{"compound": "C3HfNbTa", "space_group": "No. 164", "method": "MS-B86bl", "E_f [eV per atom]": -0.7}
{"compound": "Ag2CdS3SeSn", "space_group": "No. 8", "method": "r²SCAN", "E_f [eV per atom]": -0.5}
{"compound": "Ni2SiSr", "space_group": "No. 59", "method": "r²SCAN", "E_f [eV per atom]": -0.5}
{"compound": "C2GeSZr4", "space_group": "No. 187", "method": "rev-vdW-DF2", "E_f [eV per atom]": -1.2}
{"compound": "B5N2P2Sb", "space_group": "No. 160", "method": "PET-OMat-S (machine-learned potential)", "E_f [eV per atom]": 0.1}
{"compound": "AsCsNa2", "space_group": "No. 160", "method": "HSE", "remark": "doubtful: it includes the strain energy of another functional's geometry", "E_f [eV per atom]": -0.4}
{"compound": "TiMoSi4", "space_group": "C2/m", "method": "r2SCAN+D3(BJ)-ATM", "E_f [eV per atom]": -0.5}
{"compound": "CCu3", "space_group": "No. 167", "method": "r²SCAN", "E_f [eV per atom]": 0.6}
{"compound": "Al3As2Sb", "space_group": "No. 119", "method": "rSCAN", "remark": "doubtful: it includes the strain energy of another functional's geometry", "E_f [eV per atom]": -0.5}
{"compound": "RbNaSc2S4", "space_group": "P-6m2", "method": "GGA-PBEsol", "E_f [eV per atom]": -1.8}
{"compound": "C5Si2Ta2Zr", "space_group": "No. 156", "method": "r²SCAN", "E_f [eV per atom]": -0.1}
{"compound": "Cd2Hg5Te7", "space_group": "R3m", "method": "r²SCAN", "E_f [eV per atom]": -0.3}
{"compound": "Mg3Pd2Sr", "space_group": "No. 191", "method": "rev-vdW-DF2", "E_f [eV per atom]": -0.5}
{"compound": "Cu3Ir2Mo3", "space_group": "No. 38", "method": "AM05", "remark": "doubtful: it includes the strain energy of another functional's geometry", "E_f [eV per atom]": 0.1}
{"compound": "C4Hf2TaV", "space_group": "No. 139", "method": "HSE", "remark": "doubtful: it includes the strain energy of another functional's geometry", "E_f [eV per atom]": -0.7}
{"compound": "CuAl2-type CuIn2", "method": "LDA", "remark": "doubtful: it includes the strain energy of another functional's geometry", "E_f [eV per atom]": 0.0}
{"compound": "Ga2InNb3Ru6", "space_group": "No. 71", "method": "optPBE-vdW", "E_f [eV per atom]": -0.4}
{"compound": "Cd2HgMgSe4", "space_group": "No. 25", "method": "MACE-MPA-0 (machine-learned potential)", "E_f [eV per atom]": -0.7}
{"compound": "B2Co2In", "space_group": "No. 65", "method": "rVV10", "remark": "doubtful: it includes the strain energy of another functional's geometry", "E_f [eV per atom]": 0.0}
{"compound": "Cd5HgZn2Se8", "space_group": "P3m1", "method": "PET-OMAD-S (machine-learned potential)", "E_f [eV per atom]": -0.5}
{"compound": "Fe2NbZr", "space_group": "No. 123", "method": "rSCAN", "remark": "doubtful: it includes the strain energy of another functional's geometry", "E_f [eV per atom]": 0.0}
{"compound": "Hf3Rh6Zn2Ga", "space_group": "Immm", "method": "r²SCAN", "E_f [eV per atom]": -0.9}
{"compound": "La2AlPtGe2", "space_group": "Pc", "method": "GGA-PBEsol", "E_f [eV per atom]": -0.9}
{"compound": "In2AlBP4", "space_group": "Amm2", "method": "LDA", "remark": "doubtful: it includes the strain energy of another functional's geometry", "E_f [eV per atom]": -0.1}